Relaxed structures from a DFT study of an ordered monolayer of the sulfonic acid C6H6O3S (R-SO3H → RSO3* + H*, R = phenyl, H* on a surface anion) on bare monoclinic ZrO2(-111)

They can include metastable forms, forms that only their symmetry keeps from distorting, and reference structures, such as a clean host or a free molecule. Many lattices were held, and may come from another functional. Learned potentials proposed many of the starting structures, and made any amorphous part.

A slab (12 C, 12 H, 30 O, 2 S and 12 Zr atoms), relaxed in rev-vdW-DF2 with the first 12 atoms held:
68
Lattice="6.3199 3.705 0 -5.6504 3.705 0 0 0 36" pbc="T T F"
O -3.968 3.232 1
O 5.032 4.147 1.446
O -1.214 4.237 1.537
Zr -2.443 2.347 1.899
O 2.582 4.364 1.926
O 1.8 2.027 2.142
Zr 3.832 2.599 2.155
Zr 0.589 0.353 2.428
Zr 0.657 3.833 2.431
O 0.226 5.848 2.948
O -0.562 2.257 3.149
O -3.377 3.098 3.498
O 3.754 2.932 4.14
O 1.039 3.892 4.528
O 0.258 0.315 4.748
Zr -0.111 5.776 5.075
Zr -0.269 2.298 5.337
O -1.391 4.168 5.3
O -2.235 1.725 5.533
Zr -3.362 3.552 5.513
Zr 2.816 3.856 5.769
O 1.811 1.862 6.136
O 1.652 5.682 6.296
O 4.567 3.012 6.634
O -0.309 2.63 7.41
O -3.038 3.503 7.74
O 2.514 3.8 7.899
Zr 1.452 1.718 8.259
O 0.001 5.152 8.513
Zr 1.97 5.711 8.521
O -5.432 3.826 8.569
Zr 4.513 3.244 8.686
Zr -1.251 3.646 9
O -2.398 5.438 9.257
O -2.308 1.611 9.48
O 0.528 2.756 9.821
H -2.272 1.558 10.492
O 1.61 5.569 10.694
H 0.71 2.641 10.785
O 5.131 3.063 10.866
O -1.547 3.934 11.17
O -4.7 4.191 11.371
S 0.864 6.666 11.413
O -1.944 1.765 12.144
S -1.243 3.044 12.342
O 0.187 2.932 12.593
H 2.505 1.539 12.688
H 2.386 4.811 13.02
C 0.717 6.177 13.106
H 4.692 3.793 13.431
C -2.895 4.828 13.662
C 1.657 5.307 13.659
C -1.965 3.797 13.772
C -0.241 6.821 13.894
H 1.381 2.374 14.727
C 2.129 1.586 14.821
C -1.624 3.245 15.012
C 1.651 5.107 15.039
H -0.891 2.436 15.07
C -0.236 6.602 15.271
H 2.391 4.439 15.486
C 0.712 5.753 15.844
H 4.666 3.388 15.897
C -3.198 4.747 16.064
C -2.241 3.732 16.161
H 0.717 5.592 16.926
H 1.953 1.407 16.966
H -1.983 3.308 17.135

A slab (12 C, 12 H, 30 O, 2 S and 12 Zr atoms), relaxed in rev-vdW-DF2 with the first 12 atoms held:
68
Lattice="6.3199 3.705 0 -5.6504 3.705 0 0 0 36" pbc="T T F"
O -3.968 3.232 1
O 5.032 4.147 1.446
O -1.214 4.237 1.537
Zr -2.443 2.347 1.899
O 2.582 4.364 1.926
O 1.8 2.027 2.142
Zr 3.832 2.599 2.155
Zr 0.589 0.353 2.428
Zr 0.657 3.833 2.431
O 0.226 5.848 2.948
O -0.562 2.257 3.149
O -3.377 3.098 3.498
O 3.76 2.938 4.142
O 1.039 3.91 4.525
O 0.246 0.3 4.746
Zr -0.111 5.781 5.085
Zr -0.274 2.299 5.319
O -1.39 4.168 5.278
Zr -3.357 3.557 5.512
O -2.233 1.726 5.557
Zr 2.807 3.848 5.775
O 1.79 1.863 6.074
O 1.673 5.682 6.32
O 4.548 3.008 6.649
O -0.284 2.639 7.396
O -3.021 3.652 7.741
O 2.434 3.703 7.893
Zr 1.444 1.718 8.22
O -5.419 3.782 8.51
O -0.051 5.1 8.522
Zr 1.991 5.686 8.517
Zr 4.537 3.35 8.686
Zr -1.253 3.532 9.028
O -2.328 1.609 9.209
O -2.444 5.489 9.482
O 0.38 2.437 9.855
H 3.05 2.004 10.499
O 1.537 5.197 10.642
H 0.36 2.204 10.822
O -0.386 6.735 10.826
O -0.701 4.318 11.149
S 0.225 5.467 11.296
O -3.55 3.718 11.376
O 2.744 2.297 11.919
S -3.731 4.82 12.325
O 0.525 1.523 12.542
H -1.761 2.819 12.991
H 2.134 4.185 12.969
C 0.522 5.627 13.02
H 4.596 3.376 13.276
C 1.519 4.837 13.594
C -0.296 6.474 13.771
C -2.09 3.297 13.915
C -3.07 4.292 13.888
H 1.383 1.989 15.007
C 1.698 4.905 14.976
C -1.538 2.927 15.142
C -3.502 4.917 15.061
H -0.775 2.146 15.161
C -0.103 6.518 15.15
H 2.483 4.308 15.446
H 4.919 3.467 15.761
C 0.889 5.739 15.75
C -1.962 3.542 16.322
C -2.944 4.536 16.281
H 1.039 5.789 16.832
H -3.278 5.018 17.205
H -1.524 3.247 17.279

A slab (12 C, 12 H, 30 O, 2 S and 12 Zr atoms), relaxed in rev-vdW-DF2 with the first 12 atoms held:
68
Lattice="6.3199 3.705 0 -5.6504 3.705 0 0 0 36" pbc="T T F"
O -3.968 3.232 1
O 5.032 4.147 1.446
O -1.214 4.237 1.537
Zr -2.443 2.347 1.899
O 2.582 4.364 1.926
O 1.8 2.027 2.142
Zr 3.832 2.599 2.155
Zr 0.589 0.353 2.428
Zr 0.657 3.833 2.431
O 0.226 5.848 2.948
O -0.562 2.257 3.149
O -3.377 3.098 3.498
O 3.76 2.938 4.143
O 1.038 3.91 4.526
O 0.245 0.3 4.746
Zr -0.11 5.781 5.085
Zr -0.274 2.299 5.319
O -1.391 4.168 5.278
Zr -3.356 3.556 5.512
O -2.234 1.725 5.556
Zr 2.806 3.847 5.774
O 1.79 1.862 6.074
O 1.674 5.681 6.32
O 4.548 3.007 6.65
O -0.284 2.638 7.396
O -3.02 3.651 7.742
O 2.434 3.702 7.892
Zr 1.445 1.718 8.219
O -5.419 3.78 8.51
O -0.05 5.097 8.524
Zr 1.991 5.684 8.517
Zr 4.538 3.348 8.686
Zr -1.254 3.53 9.031
O -2.327 1.607 9.209
O -2.443 5.489 9.482
O 0.381 2.433 9.855
H 3.05 2.004 10.499
O 1.539 5.194 10.644
H 0.359 2.194 10.82
O -0.382 6.733 10.83
O -0.699 4.316 11.15
S 0.227 5.464 11.298
O -3.528 3.706 11.379
O 2.745 2.292 11.921
S -3.725 4.81 12.322
O 0.527 1.503 12.527
H -1.753 2.816 13.027
H 2.128 4.172 12.974
C 0.523 5.622 13.022
H 4.604 3.379 13.276
C 1.515 4.827 13.598
C -0.292 6.473 13.772
C -2.094 3.302 13.943
C -3.077 4.294 13.896
H 1.361 1.998 14.986
C 1.69 4.893 14.98
C -3.523 4.929 15.057
H -0.794 2.164 15.22
C -1.558 2.944 15.181
C -0.102 6.515 15.152
H 2.471 4.292 15.452
H 4.921 3.467 15.761
C 0.883 5.729 15.754
C -2.978 4.562 16.288
C -1.997 3.569 16.35
H 1.03 5.777 16.836
H -3.324 5.053 17.202
H -1.569 3.284 17.315

A slab (6 C, 6 H, 27 O, 1 S and 12 Zr atoms), relaxed in rev-vdW-DF2 with the first 12 atoms held:
52
Lattice="6.3199 3.705 0 -5.6504 3.705 0 0 0 36" pbc="T T F"
O -3.968 3.232 1
O 5.032 4.147 1.446
O -1.214 4.237 1.537
Zr -2.443 2.347 1.899
O 2.582 4.364 1.926
O 1.8 2.027 2.142
Zr 3.832 2.599 2.155
Zr 0.589 0.353 2.428
Zr 0.657 3.833 2.431
O 0.226 5.848 2.948
O -0.562 2.257 3.149
O -3.377 3.098 3.498
O 3.77 2.979 4.149
O 1.05 3.914 4.524
O 0.245 0.309 4.752
Zr -0.117 5.779 5.088
O -1.409 4.172 5.204
Zr -0.267 2.31 5.298
Zr -3.369 3.571 5.505
O -2.215 1.73 5.62
Zr 2.816 3.851 5.799
O 1.795 1.883 6.093
O 1.656 5.678 6.321
O 4.525 2.917 6.698
O -0.204 2.856 7.335
O -3.031 3.653 7.666
O 2.458 3.762 7.949
Zr 1.512 1.781 8.251
O 0.211 0.201 8.42
Zr 2.028 5.773 8.51
Zr 4.529 3.331 8.753
O 0.09 5.183 8.846
Zr -1.256 3.588 8.875
O -2.277 1.686 9.184
O -2.379 5.411 9.373
O 0.359 2.586 9.922
H 0.111 1.944 10.62
O 1.913 6.22 10.683
O 5.287 3.464 10.911
S 0.774 6.513 11.62
H -1.896 5.412 11.795
C -1.19 4.688 12.204
C 0.181 4.955 12.198
C -1.638 3.478 12.745
C 1.111 4.053 12.722
H 2.179 4.283 12.695
H -2.708 3.264 12.76
O -5.078 3.562 12.759
C -0.719 2.569 13.273
C 0.65 2.856 13.263
H -1.062 1.621 13.688
H 1.358 2.129 13.664

A slab (6 C, 6 H, 27 O, 1 S and 12 Zr atoms), relaxed in rev-vdW-DF2 with the first 12 atoms held:
52
Lattice="6.3199 3.705 0 -5.6504 3.705 0 0 0 36" pbc="T T F"
O -3.968 3.232 1
O 5.032 4.147 1.446
O -1.214 4.237 1.537
Zr -2.443 2.347 1.899
O 2.582 4.364 1.926
O 1.8 2.027 2.142
Zr 3.832 2.599 2.155
Zr 0.589 0.353 2.428
Zr 0.657 3.833 2.431
O 0.226 5.848 2.948
O -0.562 2.257 3.149
O -3.377 3.098 3.498
O 3.77 2.966 4.142
O 1.047 3.918 4.525
O 0.241 0.312 4.754
Zr -0.104 5.779 5.061
O -1.399 4.167 5.218
Zr -0.275 2.314 5.341
Zr -3.362 3.575 5.512
O -2.22 1.723 5.617
Zr 2.797 3.856 5.773
O 1.797 1.878 6.08
O 1.654 5.696 6.317
O 4.525 2.905 6.659
O -0.219 2.817 7.396
O -2.999 3.653 7.696
O 2.439 3.76 7.881
Zr 1.517 1.773 8.244
O 0.216 0.183 8.428
Zr 2.063 5.765 8.497
Zr 4.542 3.315 8.633
Zr -1.246 3.612 9.01
O 0.125 5.208 8.971
O -2.242 1.595 9.087
O -2.354 5.474 9.338
O 0.489 2.598 9.922
O -4.158 2.779 10.604
H 0.913 2.851 10.763
O -1.851 3.375 11.176
H -0.788 1.095 11.362
S -3.128 2.816 11.702
C 4.742 4.239 11.868
C 3.511 4.838 12.148
H 0.259 6.157 12.066
C 4.951 2.921 12.283
C 2.496 4.149 12.821
O -3.642 3.494 12.864
C -1.699 5.93 12.963
H 1.555 4.65 13.061
C 2.721 2.833 13.223
H -1.53 4.905 13.288
H 1.942 2.276 13.746

A slab (6 C, 6 H, 27 O, 1 S and 12 Zr atoms), relaxed in rev-vdW-DF2 with the first 12 atoms held:
52
Lattice="6.3199 3.705 0 -5.6504 3.705 0 0 0 36" pbc="T T F"
O -3.968 3.232 1
O 5.032 4.147 1.446
O -1.214 4.237 1.537
Zr -2.443 2.347 1.899
O 2.582 4.364 1.926
O 1.8 2.027 2.142
Zr 3.832 2.599 2.155
Zr 0.589 0.353 2.428
Zr 0.657 3.833 2.431
O 0.226 5.848 2.948
O -0.562 2.257 3.149
O -3.377 3.098 3.498
O 3.771 2.969 4.142
O 1.049 3.918 4.525
O 0.244 0.312 4.755
Zr -0.102 5.778 5.06
O -1.4 4.169 5.215
Zr -0.273 2.315 5.34
Zr -3.362 3.574 5.513
O -2.219 1.724 5.619
Zr 2.796 3.859 5.773
O 1.802 1.877 6.082
O 1.653 5.696 6.323
O 4.529 2.911 6.655
O -0.21 2.831 7.385
O -3.002 3.642 7.702
O 2.445 3.762 7.883
Zr 1.519 1.775 8.245
O 0.221 0.184 8.443
Zr 2.065 5.76 8.516
Zr 4.544 3.31 8.625
Zr -1.248 3.608 9.006
O 0.131 5.2 8.96
O -2.239 1.581 9.133
O -2.343 5.472 9.327
O 0.486 2.614 9.917
O -4.152 2.847 10.61
H 0.367 2.069 10.716
O -1.835 3.424 11.189
S -3.121 2.873 11.705
H 1.399 4.41 12.07
C 3.505 4.909 12.181
H -0.684 1.485 12.43
C 2.4 4.071 12.353
C 4.795 4.501 12.527
C 2.602 2.803 12.888
O -3.626 3.56 12.87
H 1.761 2.127 13.037
C 4.985 3.22 13.049
C 3.888 2.376 13.231
H 0.342 6.608 13.322
H -1.626 5.08 13.641
